Computed values

formula & space group & system & functional & remark & result \\
\hline
Sc$_8$In$_2$Ga$_2$ON$_{11}$ & Cm, #8 & - & r²SCAN+rVV10 & - & calculated largest spacing between adjacent energy levels near the Fermi level 1.368 eV; calculated electronic gap between occupied and empty levels 0.000 eV \\
Sc$_3$RhGaAl$_2$SnGe & Pm, #6 & - & PBEsol & - & average volume per atom 18 Å³/atom \\
marcasite-type NiSe$_2$ & Pnnm, #58 & substitutional copper on the nickel site, 1 of 8 replaced & PBEsol & - & near-Fermi-level density of states (DOS, window half-width ≈ 0.4 eV) 0.616 states/eV per atom \\
intermetallic TaNb$_2$W$_2$Mo & Cmmm, #65 & - & PBEsol & - & Debye temperature Θ$_D$ from the average sound velocity 327.6 K \\
A-type Y$_2$O$_3$ & P$\bar{3}$m1, #164 & substitutional hydrogen on the oxygen site (6-fold site), x_H = 3.7% & OFR2 & - & total spin magnetic moment of the cell 1 μB; largest atomic spin magnetic moment 0.090 μB \\
double perovskite ReCoBa$_{2}$O$_{6}$ & - & $\mathrm{Fe_{Co}}$ center, 1/4 substitution & PBEsol+U & not the ground state & total spin magnetic moment of the cell 13 μB; largest atomic spin magnetic moment 3.826 μB \\
intermetallic Sr$_4$Mg$_3$ & I4/mmm, #139 & - & SevenNet-0 (machine-learned potential) & - & average volume per atom 40 Å³/atom \\
HfSTe & P2/m & sheet, 1 layer & rVV10 & - & formation enthalpy -1.1 eV/atom \\
tin selenide (SnSe$_2$) & - & two-dimensional structure & PBEsol & - & electron affinity 5.2 eV \\
intermetallic PtPd$_6$Au$_2$ & C2/m, #12 & - & MACE-MPA-0 (machine-learned potential) & - & polycrystalline shear modulus in the Voigt-Reuss-Hill approximation 46.05 GPa; polycrystalline Young's modulus (Hill) 125.7 GPa; ν$_H$ 0.365; polycrystalline longitudinal sound velocity 3.916 km s⁻¹; polycrystalline shear wave velocity 1.806 km s⁻¹; Debye temperature Θ$_D$ from the average sound velocity 240.2 K \\
calcium platinum phosphide (CaPt$_3$P) & C2/m, #12 & - & HSE06 & - & near-Fermi-level density of states (DOS, window half-width ≈ 0.4 eV) 0.333 states/eV per atom \\
BaAgBiS3(010) slab & P21/m, monoclinic & 8.2 Å thick film & HSE06 & - & mean nearest-neighbour distance 2.606 Å; height difference between the highest and lowest nuclei in the film 7.896 Å; minimum nearest-neighbour distance 2.332 Å \\